Calculated properties

| crystal | space group | functional | remark | mixing energy relative to VRhZn and VRhIn in the P4/nmm structure [meV atom⁻¹] |
|---|---|---|---|---|
| In₃ZnRh₄V₄ | #107 | GGA-PBEsol | doubtful: the cell and its end members may not have kept one structure | 15.33 |